Task: estimate the RPBE//rev-vdW-DF2 result for AlCl3 adsorbed on Al-terminated D023-ZrAl3(110) (remark: the same calculation in rev-vdW-DF2 missed its lab check on binding energies).
Answer: harmonic free energy of adsorption at 10 Pa and 200 °C -0.13 eV, harmonic free energy of adsorption at 10 Pa and 300 °C 0.12 eV and harmonic free energy of adsorption at 10 Pa and 400 °C 0.37 eV

Q: What does rev-vdW-DF2 give for CH₃CHCH₂ adsorbed on the Al-terminated Ni₂Al₃(101̄1) surface (remark: this method missed its lab check on binding energies)?
A: The harmonic free energy of adsorption at 10 Pa and 200 °C is -0.28 eV, the harmonic free energy of adsorption at 10 Pa and 300 °C is -0.01 eV and the harmonic free energy of adsorption at 10 Pa and 400 °C is 0.25 eV.

Q: What does r2SCAN+rVV10//rev-vdW-DF2 give for HCN adsorbed on Al-terminated NiAl(100) (remark: the same calculation in rev-vdW-DF2 missed its lab check on binding energies)?
A: The harmonic free energy of adsorption at 10 Pa and 200 °C is -1.30 eV, the harmonic free energy of adsorption at 10 Pa and 300 °C is -1.04 eV and the harmonic free energy of adsorption at 10 Pa and 400 °C is -0.78 eV.

Q: What does r2SCAN+rVV10//rev-vdW-DF2 give for Al(C₂H₅)₃ on the mixed aluminum/ruthenium-terminated RuAl (110) surface (remark: the same calculation in rev-vdW-DF2 missed its lab check on binding energies; the slab's lower magnetic state isn't used)?
A: The harmonic free energy of adsorption at 10 Pa and 200 °C is -1.28 eV, the harmonic free energy of adsorption at 10 Pa and 300 °C is -0.96 eV and the harmonic free energy of adsorption at 10 Pa and 400 °C is -0.64 eV.

Task: estimate the optB88-vdW//rev-vdW-DF2 result for adsorbed CH₃CH₂OH on Pt(111) (remark: the same calculation in rev-vdW-DF2 missed its lab check on binding energies).
Answer: harmonic free energy of adsorption at 10 Pa and 200 °C 0.47 eV, harmonic free energy of adsorption at 10 Pa and 300 °C 0.70 eV and harmonic free energy of adsorption at 10 Pa and 400 °C 0.94 eV

Q: What does RPBE//rev-vdW-DF2 give for MoCl4 adsorbed on Mo/Si-terminated tetragonal MoSi2(110) (remark: the same calculation in rev-vdW-DF2 missed its lab check on binding energies)?
A: The harmonic free energy of adsorption at 10 Pa and 200 °C is -1.60 eV, the harmonic free energy of adsorption at 10 Pa and 300 °C is -1.31 eV and the harmonic free energy of adsorption at 10 Pa and 400 °C is -1.02 eV.

Q: What does optB88-vdW//rev-vdW-DF2 give for Rh(CH2CHCHCH2)Cp adsorbed on Rh(100) (remark: the same calculation in rev-vdW-DF2 missed its lab check on binding energies; an adsorbate's ring lies on the surface, and has nearly left its metal)?
A: The harmonic free energy of adsorption at 10 Pa and 200 °C is -2.57 eV, the harmonic free energy of adsorption at 10 Pa and 300 °C is -2.27 eV and the harmonic free energy of adsorption at 10 Pa and 400 °C is -1.99 eV.

Q: What does r2SCAN+rVV10//rev-vdW-DF2 give for AlHCl₂ adsorbed on Al/Cu-terminated θ-CuAl₂(101) (remark: the same calculation in rev-vdW-DF2 missed its lab check on binding energies)?
A: The harmonic free energy of adsorption at 10 Pa and 200 °C is -0.32 eV, the harmonic free energy of adsorption at 10 Pa and 300 °C is -0.06 eV and the harmonic free energy of adsorption at 10 Pa and 400 °C is 0.19 eV.